Computed values

HfMoSb4 (Cm), (010) surface, 5.4 Å film by r2SCAN+SOC (remark: doubtful: it includes the strain energy of another functional's geometry) → surface energy 1.23 J/m2
Pb3 Se4 Sn1 (P4/mmm, tetragonal), (1 1 0)-oriented surface, 6.1 Å thick layer by HISS (remark: doubtful: it includes the strain energy of another functional's geometry) → surface energy 0.10 J/m2
As1 Sc2 (P4/nmm, tetragonal), (0 0 1)-oriented surface, 14.8 Å thick layer by r2SCAN+D3(BJ)-ATM → surface energy 1.31 J/m2
Pt1 Si2 Ti2 (P4/mbm, tetragonal), (1 0 0)-oriented surface, 9.3 Å thick layer by r2SCAN → surface energy 2.12 J/m2
Ca2 Mg1 O3 (P$\bar{3}$m1, trigonal), (11$\bar{2}$0)-oriented surface, 4.9 Å thick layer by MACE-MPA-0 (machine-learned potential) → surface energy 1.54 J/m2
Mo1 Si6 Zr2 (C222, orthorhombic), (0 0 1)-oriented surface, 20.0 Å thick layer by PET-OMat-S (machine-learned potential) → surface energy 1.35 J/m2
Ag5 Se1 (P$\bar{6}$2m, hexagonal), (10$\bar{1}$0)-oriented surface, 17.5 Å thick layer by HSE06 (remark: doubtful: it includes the strain energy of another functional's geometry) → surface energy 0.47 J/m2
Cl6 Pu1 Rb2 (P$\bar{3}$m1, trigonal), (10$\bar{1}$0)-oriented surface, 12.5 Å thick layer by PBEsol+U (remark: doubtful: it includes the strain energy of another functional's geometry) → surface energy 0.09 J/m2
Au1 Pt1 (Cmmm, orthorhombic), (1 0 0)-oriented surface, 6.9 Å thick layer by EAM (force field) → surface energy 1.64 J/m2
Ge2 Pd7 Sn1 (I4/mmm, tetragonal), (1 0 0)-oriented surface, 4.0 Å thick layer by r2SCAN → surface energy 1.33 J/m2
Au1 Ru1 Ta1 (I4mm, tetragonal), (1 1 0)-oriented surface, 4.7 Å thick layer by HSEsol (remark: doubtful: it includes the strain energy of another functional's geometry) → surface energy 2.21 J/m2
titanium aluminide (Pmma, orthorhombic), (0 1 0)-oriented surface, 9.7 Å thick layer by r2SCAN+D3(BJ)-ATM → surface energy 1.87 J/m2